Computed values

SiO2 on Si0.75Ge0.25(001) strained to Si, Si dangling bond (backed by two Si and one Ge, a model of the Pb1 centre) near the interface, 1.0 Å into the Si0.75Ge0.25 from interface 1, total charge +1, reaction: Si-F → bare Si + F in a nearby bond / HISS (remark: one path at one site in one model; the bonds that change differ from those named; not checked against measurements) / transition-state energy relative to the neutral passivated site and a hole at the Si0.75Ge0.25 valence-band maximum: 2.33 eV